Computed values

When the reaction Mo(C6H6)2* → Mo(cyclo[CCHCHCHCHCH])(C6H6)* + H* on Si-terminated tetragonal MoSi2(112) precovered with 15.7 Si per nm² (1.65 nm² cell) is calculated with r²SCAN+rVV10//rev-vdW-DF2 (remark: the same calculation in rev-vdW-DF2 missed its lab check on clean surfaces' barriers; the surface itself rearranges; the layer rearranges into a lower form than its reference; the search may have missed a lower arrangement of the layer; the layer is metastable; the barrier may be too low, as DFT didn't follow the whole path; no saddle, as the path falls straight to the products; the top lies below the separated reactants or products), the activation energy along the proposed path, from the adsorbed reactant is -0.04 eV and the Ea,app along the proposed path (gas-phase reactant as reference) is -1.25 eV. When the reaction Co(cyclo[CCHCHCHCH])* → Co* + cyclo[CCHCHCHCH]* on Co/Si-terminated CoSi(100) is calculated with RPBE//rev-vdW-DF2 (remark: no saddle was found on the path), the activation energy along the proposed path, from the adsorbed reactant is 1.76 eV. We ran RPBE//rev-vdW-DF2 on the reaction MoO(acac)* → MoO* + acac* on Mo(321) (acac: acetylacetonate) (remark: the barrier may be far too high, as the path may not begin at the reactant's lowest pose; no saddle, as the path falls straight to the products) and found that its activation energy along the proposed path, from the adsorbed reactant is 1.25 eV. When Ir(CH₃C(O)CC(CH₃)O)(C₂H₄)₂(ads) → Ir(C₂H₄)₂(ads) + CH₃C(O)CC(CH₃)O(ads) on Ir(111) is calculated with optB88-vdW//rev-vdW-DF2 (remark: the same calculation in rev-vdW-DF2 missed its lab check; no saddle, as the path falls straight to the products; the top lies below the separated reactants or products), the activation energy along the proposed path, from the adsorbed reactant is -0.13 eV.